First-principles data

Ti3Co4Al (space group P4/mmm) by v2-sregTM => density of states within about 0.4 eV of the Fermi level 0.506 states/eV per atom, spin polarisation near the Fermi level 76.50 %, largest spin moment on one atom 0.989 μB
Pd2FePt3Co2Ni2 (space group I4mm) by DFT-r2SCAN => density of states within about 0.4 eV of the Fermi level 0.960 states/eV per atom, spin polarisation near the Fermi level -56.41 %, largest spin moment on one atom 3.171 μB
L21 TiCu<sub>2</sub>Al, Ca<sub>Ti</sub> defect, 1 out of 8 by DFT-r2SCAN => density of states within about 0.4 eV of the Fermi level 0.347 states/eV per atom
HfZrFe4 (space group F-43m), neutral Zr vacancy, 24-atom cell by DFT (LDA) => density of states within about 0.4 eV of the Fermi level 1.087 states/eV per atom, spin polarisation near the Fermi level -7.14 %, net spin moment of the cell 23.14 μB, largest spin moment on one atom 1.789 μB
ZrTa<sub>3</sub>C<sub>4</sub> (space group Pmmm) by HISS => density of states within about 0.4 eV of the Fermi level 0.269 states/eV per atom
Co<sub>6</sub>HfZr<sub>2</sub>Si<sub>6</sub> (space group I4/mmm), Bi<sub>Si</sub> defect (site 1 of 3), Bi doping level: 16.7% by SCAN+rVV10 => density of states within about 0.4 eV of the Fermi level 0.585 states/eV per atom
VWTa₂S₈ (space group P3m1) by r²SCAN+D3(BJ) => density of states within about 0.4 eV of the Fermi level 0.309 states/eV per atom, spin polarisation near the Fermi level -25.99 %, largest spin moment on one atom 1.006 μB
Cr<sub>3</sub>Al<sub>4</sub> (space group I4/mmm), neutral V<sub>Al</sub> defect (next to 8 Al and 6 Cr), calculated in a cell of 35 atoms by DFT-PBEsol => density of states within about 0.4 eV of the Fermi level 0.630 states/eV per atom, spin polarisation near the Fermi level -3.52 %, net spin moment of the cell 8.965 μB, largest spin moment on one atom 1.895 μB